First-principles data

Task: estimate the DFT (r2SCAN) result for monoclinic H2CdO2.
Answer: ε(0) 7.5

Task: estimate the DFT-PBEsol result for RbMgInBr6 (No. 149) (at the lattice parameters of RbCdInBr6).
Answer: ε(0) 6.9

Q: What does DFT-PBEsol give for Sc2GaAlN4 (No. 123) (remark: doubtful)?
A: The ε(0) is 83.7.

Q: What does r2SCAN+D3(BJ) give for GaPS2Se2 (No. 5)?
A: The ε(0) is 8.7.

Task: estimate the DFT-PBEsol result for InAl4PAs4 (No. 160) (remark: doubtful).
Answer: ε(0) 12.3

Task: estimate the r2SCAN+D3(BJ)-ATM result for Ca5Se4Te (No. 87) (-2% (001) biaxial strain).
Answer: ε(0) 10.9

Task: estimate the DFT-PBEsol result for AuGaSe2 (No. 84).
Answer: ε(0) 7.1

Q: What does DFT-PBEsol give for CaHfN2 (No. 122)?
A: The ε(0) is 11.8.

Q: What does DFT-PBEsol give for LiCd2AlSe4 (I-4) (at 4 GPa)?
A: The ε(0) is 8.8.

Task: estimate the DFT (r2SCAN) result for K2CdThTeS3 (No. 6).
Answer: ε(0) 11.9

Q: What does DFT-PBEsol give for CaTiV2O8 (I-4m2)?
A: The ε(0) is 38.2.

Q: What does DFT-PBEsol give for Ag2InBS4 (No. 82) (remark: doubtful)?
A: The ε(0) is 11.1.

Task: estimate the DFT-PBEsol result for AgAlO2 (silver aluminium oxide) (No. 33) (-3.6% (001) biaxial strain) (remark: doubtful).
Answer: ε(0) 9.4

Task: estimate the DFT (r2SCAN) result for B5P2AsBiSb (No. 1).
Answer: ε(0) 11.5

Task: estimate the DFT-PBEsol result for SrCaMgAsSb (No. 36) (remark: doubtful).
Answer: ε(0) 16.4

Q: What does DFT (r2SCAN) give for RaP2O6 (No. 162)?
A: The ε(0) is 10.0.

Task: estimate the DFT-PBEsol result for In3Ga2AlP6 (No. 115) (remark: doubtful).
Answer: ε(0) 13.1

Q: What does DFT-PBEsol give for CdMgSSe (Cm)?
A: The ε(0) is 8.4.

Q: What does r2SCAN+D3(BJ)-ATM give for SrAl2S4 (strontium thioaluminate) (No. 97)?
A: The ε(0) is 8.6.

Q: What does DFT (r2SCAN) give for CsNaMg2SbAs (Imm2)?
A: The ε(0) is 13.6.

Task: estimate the DFT-PBEsol result for CdSiN2 (No. 122) (-1.2% (001) biaxial strain).
Answer: ε(0) 10.8

Task: estimate the DFT (r2SCAN) result for Li6Cl2IBr3 (P1).
Answer: ε(0) 4.8

Q: What does DFT-PBEsol give for BaSrB2Se5 (P1)?
A: The ε(0) is 9.0.

Q: What does r2SCAN+D3(BJ)-ATM give for gahnite (zinc aluminate) ((110) biaxial strain, ε_∥ = -3%, ε_⊥ = 0)?
A: The ε(0) is 7.6.
Experimentally, unstrained ZnAl2O4 (spinel, Fd-3m) has a static permittivity of 8.5 (ceramic, at microwave frequency).

Q: What does SG4 give for Na2SnF6 (P-31m)?
A: The ε(0) is 5.2.

Task: estimate the DFT (r2SCAN) result for In5GaAl2O12 (No. 1) (+2% (100) biaxial strain).
Answer: ε(0) 12.3

Task: estimate the DFT (r2SCAN) result for Bi4O7 (No. 2).
Answer: ε(0) 34.9

Q: What does DFT-PBEsol give for InAl4NAs4 (No. 44) (remark: doubtful)?
A: The ε(0) is 15.9.

Task: estimate the DFT-PBEsol result for RaSrMgMoO6 (No. 216) (remark: doubtful: two programs disagree under PBEsol).
Answer: ε(0) 35.2

Q: What does DFT-PBEsol give for MgAs2O6 (No. 162)?
A: The ε(0) is 10.6.

Task: estimate the DFT (r2SCAN) result for Rb2TiBr2Cl4 (I4/mmm).
Answer: ε(0) 7.6

Task: estimate the DFT-PBEsol result for Ca2SnO4 (dicalcium stannate) (No. 62).
Answer: ε(0) 9.4